Computed values

- I transfer from adsorbed SiI3CH3 to the Mo/Si-terminated tetragonal MoSi2(110) surface to give SiI2CH3* and I*: optB88-vdW//rev-vdW-DF2 (remark: not checked against measurements) reaction energy relative to isolated adsorbed species, without coadsorbate interactions -0.66 eV
- dissociation of adsorbed CHNH into adsorbed CNH and H on Pt(111): optB88-vdW//rev-vdW-DF2 (remark: not checked against measurements) reaction energy relative to isolated adsorbed species, without coadsorbate interactions 0.13 eV
- elementary step SiBrCH3* → CH3* + SiBr* over Si/Ti-terminated C54-TiSi2(131) with lattice axes ordered a < b < c: r²SCAN+rVV10//rev-vdW-DF2 (remark: not checked against measurements) reaction energy relative to isolated adsorbed species, without coadsorbate interactions 0.59 eV
- the reaction SiH2I2* → SiHI2* + H* on Si-terminated IrSi(011) (axes b < a < c) precovered with 19.1 Ir per nm², 1.57 nm² cell: rev-vdW-DF2 (remark: not checked against measurements; it may split as it lands; the surface itself rearranges; an adsorbed state may be short-lived) reaction energy relative to isolated adsorbed species, without coadsorbate interactions -1.90 eV